compound; symmetry; case; method; r2SCAN superconducting transition temperature at a doping of 0.1 holes per atom [K]; r2SCAN-based critical temperature for superconductivity in anisotropic theory under p-type doping of 0.1 holes per atom [K]; EPC constant λ at a p-type doping level of 0.1 holes/atom (r2SCAN); ω_log (r2SCAN, 0.1 holes/atom) [meV]
c-BP; -; carriers: holes, per-atom: 0.1; r2SCAN meta-GGA; 2.7; 2.5; 0.40; 60.9
monoclinic ZnCdP4; No. 7; carriers: holes, per-atom: 0.1; r2SCAN meta-GGA; 15.7; 17.3; 1.10; 16.6
InS; P63/mmc; carriers: holes, per-atom: 0.1; r2SCAN meta-GGA; 2.1; 2.2; 0.64; 7.2
orthorhombic ScMg2AgSe4; No. 65; carriers: holes, per-atom: 0.1; r2SCAN meta-GGA; 3.1; 3.2; 0.67; 9.4
Cd4SeS3; P-43m; carriers: holes, per-atom: 0.1; r2SCAN meta-GGA; 0.0; 0.0; 0.17; 8.2
tetragonal PbAgLiSiS4; No. 82; carriers: holes, per-atom: 0.1; r2SCAN meta-GGA; 0.4; 0.5; 0.41; 10.1
rhombohedral Li2Ge2Te3; No. 166; carriers: holes, per-atom: 0.1; r2SCAN meta-GGA; 6.5; 6.7; 1.09; 7.0